formula  space group  system  method  remark  orbital magnetoresistance with the field perpendicular to the current (three-axis average, field × mean free path = 100 T nm) [%]  orbital magnetoresistance with the field perpendicular to the current (three-axis average, field × mean free path = 1000 T nm) [%]  three-axis-averaged longitudinal orbital magnetoresistance at Bλ = 100 T·nm [%]  three-axis-averaged longitudinal orbital magnetoresistance at Bλ = 1000 T·nm [%]
ZrReSi  P6̄2m, #189  after r2SCAN structural relaxation  HSE06 + Boltzmann transport with a constant mean free path  not checked against measurements  0.94  29  0.56  9.4
Lu₃Cu₄Si₄  Immm, #71  r2SCAN-relaxed structure, a < b < c  LAK + Boltzmann transport with a constant mean free path  not checked against measurements  1.4  36  0.44  6.9
BaZn₅  Cmcm, #63  r2SCAN-relaxed structure, c < b < a  PBEsol + Boltzmann transport with a constant mean free path  not checked against measurements  3.9  78  1.5  24
Nb2Se  C2/m  r2SCAN structure, axes b < c < a  LAK + Boltzmann transport with a constant mean free path  not checked against measurements  3.7  93  1.8  43
CaAu₅  F4̄3m, #216  after r2SCAN structural relaxation  PBEsol + Boltzmann transport with a constant mean free path  not checked against measurements  1.8  43  1.2  29
Nb3Ir  Pm-3n  r2SCAN structure  LAK + Boltzmann transport with a constant mean free path  not checked against measurements  1.5  38  0.56  4.7
half-Heusler MgAuSn  -  after r2SCAN structural relaxation  r2SCAN + spin-orbit coupling + Boltzmann transport with a constant mean free path  not checked against measurements  0.63  22  0.67  17
ZrNbP  Pnma  r2SCAN structure, axes b < a < c  PBEsol + Boltzmann transport with a constant mean free path  not checked against measurements  3.3  83  1.4  24
L21 ScPd₂In  -  after r2SCAN structural relaxation  HSE06 + Boltzmann transport with a constant mean free path  not checked against measurements; the lattice has imaginary phonons at 295 K in one or more functionals  0.90  27  0.30  8.6
K₂Cu₅Te₅  Cmcm, #63  r2SCAN-relaxed structure, a < b < c  r2SCAN + Boltzmann transport with a constant mean free path  not checked against measurements; without dispersion, so weakly bound layers or chains may lie too far apart  3.3  56  2.0  9.9
LaCuSn  P6₃/mmc, #194  after r2SCAN structural relaxation  r2SCAN + spin-orbit coupling + Boltzmann transport with a constant mean free path  not checked against measurements  1.9  86  0.31  7.6
L12 LaPb₃  -  after r2SCAN structural relaxation  LAK + Boltzmann transport with a constant mean free path  not checked against measurements  2.8  54  1.8  28
Ir3Ge7-type Mo₃Sb₇  -  after r2SCAN structural relaxation  r2SCAN + Boltzmann transport with a constant mean free path  not checked against measurements  3.0  62  1.8  26
LaNiGa₂  Cmmm, #65  relaxed using the r2SCAN functional, a the shortest axis and b the longest  r2SCAN + Boltzmann transport with a constant mean free path  not checked against measurements  2.3  55  1.3  26
LuAu₃Al₇  R3̄c, #167  after r2SCAN structural relaxation  HSE06 + Boltzmann transport with a constant mean free path  not checked against measurements  2.3  53  1.5  29
antiperovskite La₃InC  -  after r2SCAN structural relaxation  PBEsol + Boltzmann transport with a constant mean free path  not checked against measurements  3.8  77  1.8  18
ThCr2Si2-type SrCo₂Si₂  -  after r2SCAN structural relaxation  PBEsol + Boltzmann transport with a constant mean free path  not checked against measurements  0.60  17  0.10  2.5
Sr3Rh8B6  Fmmm  r2SCAN structure, axes a < b < c  PBEsol + Boltzmann transport with a constant mean free path  not checked against measurements  2.1  61  0.64  11
Li₂AuGe  F4̄3m, #216  after r2SCAN structural relaxation  PBEsol + Boltzmann transport with a constant mean free path  not checked against measurements  0.67  21  0.76  18
tetragonal CaSi₂  -  after r2SCAN structural relaxation  r2SCAN + Boltzmann transport with a constant mean free path  not checked against measurements  2.3  47  0.89  17
LaCuAl₃  I4mm, #107  after r2SCAN structural relaxation  PBEsol + Boltzmann transport with a constant mean free path  not checked against measurements  0.81  27  0.37  11
YNiGe  Pnma, #62  r2SCAN cell and atomic positions, with c > a > b  r2SCAN + spin-orbit coupling + Boltzmann transport with a constant mean free path  not checked against measurements  3.1  64  1.2  19
RhTe₂  Pa3̄, #205  after r2SCAN structural relaxation  PBEsol + Boltzmann transport with a constant mean free path  not checked against measurements  1.6  42  0.94  26
Mg₂Ir₅GeB₂  P4/mbm, #127  after r2SCAN structural relaxation  r2SCAN + spin-orbit coupling + Boltzmann transport with a constant mean free path  not checked against measurements  4.4  120  2.1  35